DFT results

MoO2Cl2 adsorbed on the Mo(321) surface precovered with 12.6 × 10^14 NH/cm², 1.11 nm² surface supercell
functional: rev-vdW-DF2
remark: a bond is so stretched that an adsorbate may be little more than its pieces; it may split as it lands
shortest Mo_ads–Mo_surf distance: 2.67 Å
minimum adsorbate–surface Cl–Mo distance: 2.46 Å
molybdenum–chlorine bond length in the adsorbate: 2.43 Å
longest molybdenum-oxygen bond length in the adsorbate: 1.76 Å